DFT results

r²SCAN+rVV10 predicts that In2SbAs (space group I-42d) has a single-crystal elastic constant C11 of 74.1 GPa, a single-crystal elastic constant C12 of 41.2 GPa, a single-crystal elastic constant C13 of 41.4 GPa, a single-crystal elastic constant C33 of 73.5 GPa, a single-crystal elastic constant C44 of 33.7 GPa and a single-crystal elastic constant C66 of 33.2 GPa.
r²SCAN gives Hf4CP2N (space group P-3m1) a single-crystal elastic constant C11 of 337 GPa, a single-crystal elastic constant C12 of 99.8 GPa, a single-crystal elastic constant C13 of 128 GPa, a single-crystal elastic constant C33 of 392 GPa, a single-crystal elastic constant C44 of 171 GPa and a single-crystal elastic constant C14 of -0.3 GPa.
r²SCAN predicts that La6Ru2Au (space group C2/m) has a single-crystal elastic constant C11 of 50.6 GPa, a single-crystal elastic constant C12 of 35.4 GPa, a single-crystal elastic constant C13 of 23.2 GPa, a single-crystal elastic constant C22 of 60.2 GPa, a single-crystal elastic constant C23 of 24.0 GPa and a single-crystal elastic constant C33 of 68.7 GPa.
r²SCAN predicts that orthorhombic V2CoRh3 (space group No. 65) has a single-crystal elastic constant C11 of 322 GPa, a single-crystal elastic constant C12 of 171 GPa, a single-crystal elastic constant C13 of 179 GPa, a single-crystal elastic constant C22 of 313 GPa, a single-crystal elastic constant C23 of 163 GPa and a single-crystal elastic constant C33 of 362 GPa.
r²SCAN predicts that monoclinic RhAu2Zn6 (space group No. 12) has a single-crystal elastic constant C44 of 82.1 GPa, a single-crystal elastic constant C55 of 44.4 GPa, a single-crystal elastic constant C66 of 64.3 GPa, a single-crystal elastic constant C15 of 2.7 GPa, a single-crystal elastic constant C25 of 11.2 GPa and a single-crystal elastic constant C35 of -8.8 GPa.
r²SCAN gives Mg8Pt2Sn (space group C2/m) a single-crystal elastic constant C11 of 72.3 GPa, a single-crystal elastic constant C12 of 33.9 GPa, a single-crystal elastic constant C13 of 40.1 GPa, a single-crystal elastic constant C22 of 119 GPa, a single-crystal elastic constant C23 of 50.9 GPa and a single-crystal elastic constant C33 of 98.1 GPa.
r²SCAN gives cubic RhIrGa2 (space group No. 225) a single-crystal elastic constant C11 of 291 GPa, a single-crystal elastic constant C12 of 196 GPa and a single-crystal elastic constant C44 of 78.8 GPa.
r²SCAN gives orthorhombic Y3Mg2Ni2 (space group No. 65) a single-crystal elastic constant C11 of 85.1 GPa, a single-crystal elastic constant C12 of 45.0 GPa, a single-crystal elastic constant C13 of 49.3 GPa, a single-crystal elastic constant C22 of 75.8 GPa, a single-crystal elastic constant C23 of 38.6 GPa and a single-crystal elastic constant C33 of 86.6 GPa.
r²SCAN+rVV10 gives C13H8Cl2O (space group C2/c) a single-crystal elastic constant C46 of 1.4 GPa.
r²SCAN predicts that orthorhombic SrNiZn2 (space group No. 63) has a single-crystal elastic constant C11 of 102 GPa, a single-crystal elastic constant C12 of 29.6 GPa, a single-crystal elastic constant C13 of 43.2 GPa, a single-crystal elastic constant C22 of 76.1 GPa, a single-crystal elastic constant C23 of 30.1 GPa and a single-crystal elastic constant C33 of 92.0 GPa.
r²SCAN predicts that tetragonal MnFeCo2 (space group No. 123) has a single-crystal elastic constant C11 of 381 GPa, a single-crystal elastic constant C12 of 89.2 GPa, a single-crystal elastic constant C13 of 143 GPa, a single-crystal elastic constant C33 of 329 GPa, a single-crystal elastic constant C44 of 154 GPa and a single-crystal elastic constant C66 of 91.7 GPa.
r²SCAN+rVV10 gives triclinic C14H20CoCuN4O12 (space group No. 2) a single-crystal elastic constant C45 of -0.9 GPa, a single-crystal elastic constant C46 of 2.7 GPa and a single-crystal elastic constant C56 of -0.3 GPa.
r²SCAN gives CuAu3Al (space group Cmcm) a single-crystal elastic constant C44 of 53.5 GPa, a single-crystal elastic constant C55 of 19.1 GPa and a single-crystal elastic constant C66 of 49.7 GPa.
r²SCAN predicts that cubic IrPtCuGa (space group No. 216) has a single-crystal elastic constant C11 of 284 GPa, a single-crystal elastic constant C12 of 212 GPa and a single-crystal elastic constant C44 of 113 GPa.
r²SCAN predicts that rhombohedral Mg4Ag3Ge (space group No. 166) has a single-crystal elastic constant C11 of 113 GPa, a single-crystal elastic constant C12 of 53.1 GPa, a single-crystal elastic constant C13 of 38.3 GPa, a single-crystal elastic constant C33 of 117 GPa, a single-crystal elastic constant C44 of 22.7 GPa and a single-crystal elastic constant C14 of -16.6 GPa.
r²SCAN+rVV10 gives monoclinic Ba6RhIr (space group No. 12) a single-crystal elastic constant C46 of -0.6 GPa.
r²SCAN gives tetragonal Hg3BeS4 (space group No. 121) a single-crystal elastic constant C11 of 86.5 GPa, a single-crystal elastic constant C12 of 57.5 GPa, a single-crystal elastic constant C13 of 57.5 GPa, a single-crystal elastic constant C33 of 83.8 GPa, a single-crystal elastic constant C44 of 28.9 GPa and a single-crystal elastic constant C66 of 33.5 GPa.
r²SCAN+rVV10 gives triclinic C29H29NO8S2 (space group No. 1) a single-crystal elastic constant C24 of 1.4 GPa, a single-crystal elastic constant C25 of 0.4 GPa, a single-crystal elastic constant C26 of -2.0 GPa, a single-crystal elastic constant C34 of -0.3 GPa, a single-crystal elastic constant C35 of 1.0 GPa and a single-crystal elastic constant C36 of 0.5 GPa.
r²SCAN gives triclinic Ag3SbF12 (space group No. 2) a single-crystal elastic constant C45 of 1.5 GPa, a single-crystal elastic constant C46 of -2.5 GPa and a single-crystal elastic constant C56 of -0.7 GPa.
r²SCAN gives monoclinic HfZr2Ni2Pd2As4 (space group No. 6) a single-crystal elastic constant C44 of 67.1 GPa, a single-crystal elastic constant C55 of 56.2 GPa, a single-crystal elastic constant C66 of 74.1 GPa, a single-crystal elastic constant C15 of 0.7 GPa, a single-crystal elastic constant C25 of 0.2 GPa and a single-crystal elastic constant C35 of -9.7 GPa.
r²SCAN gives orthorhombic Ti6O (space group No. 65) a single-crystal elastic constant C44 of 81.3 GPa, a single-crystal elastic constant C55 of 76.8 GPa and a single-crystal elastic constant C66 of 82.1 GPa.
r²SCAN gives BaCaRu2O8 (space group R-3) a single-crystal elastic constant C15 of -0.1 GPa.
r²SCAN gives orthorhombic DyPd2Si (space group No. 62) a single-crystal elastic constant C11 of 190 GPa, a single-crystal elastic constant C12 of 113 GPa, a single-crystal elastic constant C13 of 105 GPa, a single-crystal elastic constant C22 of 240 GPa, a single-crystal elastic constant C23 of 95.3 GPa and a single-crystal elastic constant C33 of 194 GPa.
r²SCAN predicts that orthorhombic BaSr3Ge2 (space group No. 26) has a single-crystal elastic constant C11 of 53.7 GPa, a single-crystal elastic constant C12 of 21.6 GPa, a single-crystal elastic constant C13 of 15.3 GPa, a single-crystal elastic constant C22 of 51.1 GPa, a single-crystal elastic constant C23 of 19.9 GPa and a single-crystal elastic constant C33 of 44.2 GPa.
r²SCAN predicts that tetragonal Ti2Ni2GaSb (space group No. 122) has a single-crystal elastic constant C11 of 250 GPa, a single-crystal elastic constant C12 of 90.7 GPa, a single-crystal elastic constant C13 of 89.2 GPa, a single-crystal elastic constant C33 of 246 GPa, a single-crystal elastic constant C44 of 83.8 GPa and a single-crystal elastic constant C66 of 84.5 GPa.
r²SCAN gives orthorhombic CaAgAl (space group No. 62) a single-crystal elastic constant C11 of 90.1 GPa, a single-crystal elastic constant C12 of 27.0 GPa, a single-crystal elastic constant C13 of 48.9 GPa, a single-crystal elastic constant C22 of 102 GPa, a single-crystal elastic constant C23 of 50.7 GPa and a single-crystal elastic constant C33 of 78.1 GPa.
r²SCAN predicts that orthorhombic Ba3Mg2In (space group No. 65) has a single-crystal elastic constant C44 of 19.7 GPa, a single-crystal elastic constant C55 of 19.1 GPa and a single-crystal elastic constant C66 of 3.4 GPa.
r²SCAN predicts that tetragonal Ir2TaGa (space group No. 123) has a single-crystal elastic constant C11 of 469 GPa, a single-crystal elastic constant C12 of 160 GPa, a single-crystal elastic constant C13 of 197 GPa, a single-crystal elastic constant C33 of 422 GPa, a single-crystal elastic constant C44 of 141 GPa and a single-crystal elastic constant C66 of 99.4 GPa.
r²SCAN gives orthorhombic ZnPd3O6 (space group No. 65) a single-crystal elastic constant C11 of 333 GPa, a single-crystal elastic constant C12 of 146 GPa, a single-crystal elastic constant C13 of 123 GPa, a single-crystal elastic constant C22 of 358 GPa, a single-crystal elastic constant C23 of 144 GPa and a single-crystal elastic constant C33 of 312 GPa.
r²SCAN gives tetragonal MgInSn2 (space group No. 123) (remark: elastically unstable) a single-crystal elastic constant C11 of 50.7 GPa, a single-crystal elastic constant C12 of 52.3 GPa, a single-crystal elastic constant C13 of 46.2 GPa, a single-crystal elastic constant C33 of 51.7 GPa, a single-crystal elastic constant C44 of 11.3 GPa and a single-crystal elastic constant C66 of 8.1 GPa.
r²SCAN gives LaMg11Al (space group C2/m) a single-crystal elastic constant C11 of 85.7 GPa, a single-crystal elastic constant C12 of 17.6 GPa, a single-crystal elastic constant C13 of 21.1 GPa, a single-crystal elastic constant C22 of 83.6 GPa, a single-crystal elastic constant C23 of 29.3 GPa and a single-crystal elastic constant C33 of 81.3 GPa.
r²SCAN gives Mn2NiCuSb2 (space group R3m) a single-crystal elastic constant C11 of 173 GPa, a single-crystal elastic constant C12 of 68.3 GPa, a single-crystal elastic constant C13 of 61.6 GPa, a single-crystal elastic constant C33 of 178 GPa, a single-crystal elastic constant C44 of 47.3 GPa and a single-crystal elastic constant C14 of -8.3 GPa.